Computed values

Q: What does DD-r2SCANH give for BaSe (#194)?
A: The calculated smallest direct gap is 3.372 eV.
In the lab, BaSe (NaCl structure, Fm-3m) shows a smallest direct gap of 3.66 eV (2 K, at X).

Q: What does HSE06 give for PdIn2 (#140) (under biaxial strain of +1.6% in the (100) plane, other dimensions fixed) (remark: without LO-TO splitting)?
A: The highest zone-center phonon frequency is 175 cm⁻¹.

Q: What does WC give for MgZnGeO4 (#74)?
A: The volume is 10.4 Å³ per atom.

Q: What does PBEsol+DMFT give for RuIr2CuAl4 (P4mm)?
A: The largest lasting moment of a d shell in the paramagnet is 0.000 μB, the largest instantaneous moment of a d shell is 1.344 μB and the mass enhancement of the quasiparticles is 1.036.

Q: What does MACE-MPA-0 (machine-learned potential) give for Cs2Hg3Zr2S8 (#2) (remark: without LO-TO splitting)?
A: The highest zone-center phonon frequency is 359 cm⁻¹.

Task: estimate the HISS result for B11 TiAu (P4/nmm) (+0.8% uniaxial strain along [001]).
Answer: lowest optical phonon at the zone centre (negative if imaginary) 108.7 cm⁻¹

Task: estimate the r2SCAN+rVV10 result for Ba3NiO4 (R-3c).
Answer: largest spin moment on one atom 1.369 μB

Q: What does rMS-RPBEl give for Co2PtNi (#139) (ε_biax = -3% in the (100) plane)?
A: The calculated band gap is 0.00 eV.

Q: What does HSE06 give for ordered Mg0.5Zn0.5Zr (#123)?
A: The calculated band gap is 0.00 eV.

Task: estimate the LDA result for HfO2 (Pca21) (-3% biaxial strain in the (001) plane).
Answer: calculated band gap 4.33 eV
As measured, unstrained HfO2 (phase not stated) has a band gap of 5.93 eV.

Q: What does PET-OMat-S (machine-learned potential) give for Al5P3As2 (R3m)?
A: The lowest optical phonon at the zone centre (negative if imaginary) is 57.64 cm⁻¹.

Task: estimate the r2SCAN result for In2P2S2Te5Se (#1) (remark: without LO-TO splitting).
Answer: highest zone-center phonon frequency 518 cm⁻¹

Q: What does LDA give for K3InBr4 (#139)?
A: The mean electron effective mass is 0.41 electron masses.

Task: estimate the GFN1-xTB (tight binding) result for Zr3S2Se4 (P-3m1) (+2% biaxial strain in the (0001) plane) (remark: doubtful: it relaxed to a cell whose proportions differ from the given one's by over 8%).
Answer: lowest optical phonon at the zone centre (negative if imaginary) 19.30 cm⁻¹

Task: estimate the HSE06 result for Ti2MoPd3Ge3 (Amm2).
Answer: formation energy -0.59 eV per atom

Task: estimate the DD-r2SCANH result for wurtzite GaN (P63mc) (+1.5% shear strain between [0001] and [1-100]).
Answer: calculated smallest direct gap 3.514 eV
Experimentally, unstrained GaN (P63mc) has a band gap of 3.45 eV (298 K, direct).